With RPA@PBEsol//r2SCAN+rVV10, we obtain for MeOH adsorbed on bare anatase TiO2(101) (coverage 0.86 per nm², intact) a binding energy to the surface (negative if bound) of -1.02 eV.